Computed values

When butane adsorbed on α-cristobalite SiO2(101) with 4.9 single silanols per nm² (0.61 intact molecules per nm²) is calculated with ωB97M-V//r²SCAN+rVV10 (remark: the same calculation in r2SCAN+rVV10 missed its lab check), the energy of adsorption, negative when adsorption is favorable is -0.39 eV.
When AlCl3 adsorbed on fluorinated hexagonal La2O3(0001), with 15.0 F per nm² (coverage 0.83 per nm², intact) is calculated with rev-vdW-DF2//r²SCAN+rVV10 (remark: not checked against measurements; one of several forms of this termination; counts from the monomer, though the vapour can be largely dimers; the surface is metastable, as it has a lower form; a bond of the surface opens), the energy of adsorption, negative when adsorption is favorable is -2.10 eV.
We ran RPBE//rev-vdW-DF2 on Br adatom on W(110) (remark: the same calculation in rev-vdW-DF2 missed its lab check) and found that its E_ad (negative = bound) is -3.30 eV and its formation energy ΔE_f with respect to gaseous HBr and H2 is -1.71 eV.
We ran ωB97M-V//r²SCAN+rVV10 on MeOH adsorbed on bare Si(100), with buckled dimers (p(2×2)) (coverage 0.85 per nm², intact) (remark: the same calculation in r2SCAN+rVV10 missed its lab check) and found that its energy of adsorption, negative when adsorption is favorable is -1.33 eV.
When PF3/Ir(111) with 2.9 PF3 nm⁻² preadsorbed (A = 1.03 nm²) is calculated with RPBE//rev-vdW-DF2 (remark: the same calculation in rev-vdW-DF2 missed its lab check on clean surfaces), the E_ad (negative = bound) is -1.39 eV and the adsorption energy relative to that on the clean surface (positive = destabilized) is -0.05 eV.
When SiF2 adsorbed on the amorphous Al2O3 surface carrying 7.2 OH per square nanometre (0.90 intact molecules per nm²) is calculated with RPBE-D3//r²SCAN+rVV10 (remark: not checked against measurements; one small patch, and a learned potential made the glass; the surface is metastable, as it has a lower form; a bond of the surface opens), the energy of adsorption, negative when adsorption is favorable is -1.40 eV.
We ran r²SCAN+rVV10 on SiMe3(NMe2) adsorbed on Ge(100)-(2×1), with one H on each dimer atom (0.78 intact molecules per nm²) (remark: not checked against measurements) and found that its energy of adsorption, negative when adsorption is favorable is -0.47 eV.
When adsorbed CF4 on Cu(111) is calculated with optB88-vdW//rev-vdW-DF2 (remark: the same calculation in rev-vdW-DF2 missed its lab check), the E_ad (negative = bound) is -0.20 eV and the formation energy (gas-phase references: HF, CH4, H2) is 2.26 eV.
When HI on unpassivated, bare Ru(0001) (0.99 intact molecules per nm²) is calculated with r²SCAN+rVV10 (remark: this method missed its lab check; at best metastable, as a reacted form is lower in r2SCAN+rVV10), the energy of adsorption, negative when adsorption is favorable is -0.88 eV.
We ran HSE06-D3//r²SCAN+rVV10 on BF3 on the fully Si–H terminated 4H-SiC(0001) surface (1.02 intact molecules per nm²) (remark: not checked against measurements) and found that its energy of adsorption, negative when adsorption is favorable is -0.18 eV.
When Hf(MeCp)2Me(OMe) adsorbed on β-Si3N4(0001) with 6.0 F and 6.0 NH per nm² (0.67 intact molecules per nm²) is calculated with r²SCAN+rVV10 (remark: not checked against measurements), the energy of adsorption, negative when adsorption is favorable is -0.77 eV.
When AlH3(N(CH3)3)/Al3Ti(110) (Al-terminated) is calculated with r²SCAN+rVV10//rev-vdW-DF2 (remark: the same calculation in rev-vdW-DF2 missed its lab check), the E_ad (negative = bound) is -1.67 eV and the E_f (vs. Al(s), CH4(g), NH3(g), H2(g)) is 1.26 eV.
We ran RPA+rSE@PBEsol//r²SCAN+rVV10 on ZrCl4(ads) on bare monoclinic-phase HfO2(-111) (0.76 intact molecules per nm²) (remark: not checked against measurements; partly dissociated, with a bond stretched by over 18%) and found that its energy of adsorption, negative when adsorption is favorable is -3.60 eV.
We ran optB88-vdW//rev-vdW-DF2 on MoF5 adsorbed on Mo(110) with an H precoverage of 10.7 nm⁻² (A = 1.12 nm²) (remark: the same calculation in rev-vdW-DF2 missed its lab check on clean surfaces; an adsorbed state may be short-lived) and found that its E_ad (negative = bound) is -3.23 eV.
We ran rev-vdW-DF2//r²SCAN+rVV10 on InCl3 on hydroxylated β-phase Ga2O3(010), 5.8 terminal and 5.8 bridging OH per nm² (0.73 intact molecules per nm²) (remark: not checked against measurements; counts from the monomer, though the vapour can be largely dimers) and found that its energy of adsorption, negative when adsorption is favorable is -2.16 eV.
We ran r²SCAN+rVV10 on clean anatase TiO2(101) with adsorbed B2H6 (0.86 intact molecules per nm²) (remark: not checked against measurements) and found that its energy of adsorption, negative when adsorption is favorable is -0.46 eV.
We ran r²SCAN+rVV10 on N2 adsorbed on Si0.5Ge0.5(100) terminated by OH at every dimer Si and H at every dimer Ge, on alternating sides of the row (0.82 intact molecules per nm²) (remark: not checked against measurements; one random arrangement of the alloy) and found that its energy of adsorption, negative when adsorption is favorable is -0.15 eV.
When SiBr3I(ads) on NbSi2(10-12) with Si termination is calculated with r²SCAN+rVV10//rev-vdW-DF2 (remark: the same calculation in rev-vdW-DF2 missed its lab check), the E_ad (negative = bound) is -0.65 eV and the ΔE_form (ref. HBr(g), SiH4(g), HI(g), H2(g)) is -3.68 eV.
We ran r²SCAN+rVV10 on trimethyl(pyrrolidino)silane adsorbed on TiN(111), with a full layer of NH in the places of the next N (1.08 intact molecules per nm²) (remark: not checked against measurements; an idealized termination) and found that its energy of adsorption, negative when adsorption is favorable is -0.77 eV.
We ran rev-vdW-DF2 on atomic H adsorbed on the clean IrO2(110) surface (0.83 adsorbates per nm²) (remark: the same calculation in r2SCAN+rVV10 missed its lab check; the thin slab distorts) and found that its energy of adsorption, negative when adsorption is favorable is -3.71 eV and its E_ads (vs. ½ H2) is -1.28 eV.
When NiCl2 on the mixed aluminum/nickel-terminated NiAl (110) surface is calculated with RPBE//rev-vdW-DF2 (remark: the same calculation in rev-vdW-DF2 missed its lab check), the E_ad (negative = bound) is -2.00 eV and the E_form (ref. Ni(s), HCl(g), H2(g)) is -1.04 eV.
We ran HSE06-D3//r²SCAN+rVV10 on BCl3/freestanding 1L-MoS2 with V_S in the top S plane at a concentration of 1 per 16 sites of that plane (0.72 intact molecules per nm²) (remark: not checked against measurements) and found that its energy of adsorption, negative when adsorption is favorable is -0.58 eV.
When CH3I adsorbate on the silicon-terminated (111) face of TiSi2 in the C54 structure is calculated with rev-vdW-DF2 (remark: this method missed its lab check), the E_ad (negative = bound) is -0.57 eV and the formation energy (gas-phase references: CH4, HI, H2) is 0.09 eV.
We ran rev-vdW-DF2//r²SCAN+rVV10 on Ta(NtBu)(NEt2)3 adsorbed on bare monoclinic ZrO2(-111) (0.56 intact molecules per nm²) (remark: not checked against measurements; at best metastable, as a reacted form is lower in r2SCAN+rVV10) and found that its energy of adsorption, negative when adsorption is favorable is -2.24 eV.